monoclinic MgCd$_{2}$Hg$_{3}$S$_{6}$ (Cm, monoclinic) by SCAN (remark: doubtful: it includes the strain energy of another functional's geometry) -> energy of mixing from CdHgS2 and MgHgS2 in the R3m structure -0.253 meV/atom
monoclinic Mg$_{2}$CdHg$_{3}$S$_{6}$ (Cm, monoclinic) by SCAN (remark: doubtful: it includes the strain energy of another functional's geometry) -> energy of mixing from CdHgS2 and MgHgS2 in the R3m structure -0.241 meV/atom